{"compound": "B3 N2 P1", "space_group": "C222", "system": "S(N) center (site 3 of 3), 1-in-8 replacement", "method": "DFT (LDA)", "calculated largest energy gap near the Fermi level [eV]": 1.043, "calculated highest occupied to lowest unoccupied eigenvalue gap [eV]": 0.000}
{"compound": "Nb1 O5 Ta1", "space_group": "P2/m", "method": "GW (G₀W₀@r2SCAN)", "calculated largest energy gap near the Fermi level [eV]": 3.006, "calculated highest occupied to lowest unoccupied eigenvalue gap [eV]": 3.006}
{"compound": "Hf1 S1 Se3 Sn1", "space_group": "P3m1", "method": "rVV10", "calculated largest energy gap near the Fermi level [eV]": 0.258, "calculated highest occupied to lowest unoccupied eigenvalue gap [eV]": 0.258}
{"compound": "chalcopyrite ZnSnAs2", "space_group": "I-42d", "system": "Cd(Zn) center, 1-in-8 replacement", "experimental value": "undoped ZnSnAs2 (chalcopyrite, I-42d): band gap 0.73 eV (300 K)", "method": "B3PW91", "calculated largest energy gap near the Fermi level [eV]": 0.797, "calculated highest occupied to lowest unoccupied eigenvalue gap [eV]": 0.797}